Computed values

compound, functional, remark, valence offset (film less substrate) [eV], conduction offset (film less substrate) [eV]
RbLuO2(10-14) [R-3m]/CdSe(11-20) [P63mc] stack, r2SCAN+rVV10 with HSE06 band edges, -, -0.292, 3.42
"SrHfO3(010) [Pnma]/InP(100) [F-43m] stack, fit 2", r2SCAN+rVV10 with HSE06 band edges, -, -1.99, 2.37
NdOBr(001) [P4/nmm]/CdSnP2(100) [I-42d] stack, r2SCAN+rVV10 with HSE06 band edges, 4f levels left out, -2.17, 2.12
"C2/m SrBi2O4(100) on Pm-3m CsPbBr3(100), fit 2", r2SCAN+rVV10 with HSE06 band edges, -, -1.32, 1.19